DFT results

Task: estimate the r2SCAN result for Rh2PdPt3 (P4/mmm).
Answer: magnetic moment 0.00 μB per atom

Task: estimate the r2SCAN result for triclinic BaCdAs2O7 (P-1).
Answer: formation energy -1.87 eV per atom

Q: What does r2SCAN give for rhombohedral Ca3Ag3Au (R-3)?
A: The states at the Fermi level is 0.39 per eV per atom.

Task: estimate the r2SCAN result for apatite-type Eu5(PO4)3Cl.
Answer: calculated least direct gap 0.94 eV

Q: What does r2SCAN give for TaNb2VN (P4/mmm)?
A: The states at the Fermi level per eV per atom of its element (Ta 5d) is 0.46, the states at the Fermi level per eV per atom of its element (Nb 4d) is 0.37, the states at the Fermi level per eV per atom of its element (V 3d) is 0.52 and the states at the Fermi level per eV per atom of its element (N 2p) is 0.033.

Task: estimate the r2SCAN result for UCm2N4 (Pbam).
Answer: energy above hull 0.0 meV/atom, cohesive energy 6.25 eV/atom, density 12.52 g/cm³, net moment 0.00 μB per formula unit and formation energy with spin-orbit coupling -1.683 eV/atom

Task: estimate the r2SCAN result for Y2RuAu (P4/mmm).
Answer: states at the Fermi level 0.51 per eV per atom

Task: estimate the r2SCAN+U result for monoclinic Eu2LuNbO6 (P21/c).
Answer: mean spins with what they induce (Eu) 6.99 μB

Q: What does r2SCAN give for orthorhombic CaMn2PN (Cmcm)?
A: The shear modulus is 67.8 GPa, the Young's modulus is 155 GPa, the Poisson ratio is 0.14, the density is 4.46 g/cm³, the hydrostatic bulk modulus is 71.0 GPa and the universal anisotropy index is 0.17.

Q: What does r2SCAN give for orthorhombic KCuHfS3 (Cmcm)?
A: The distance to the next valence band is 0.30 eV.

Task: estimate the r2SCAN result for orthorhombic CoUS3 (Pnma).
Answer: calculated band gap 0.00 eV

Q: What does r2SCAN give for hexagonal AmReH9 (P63/mmc)?
A: The calculated band gap is 0.31 eV.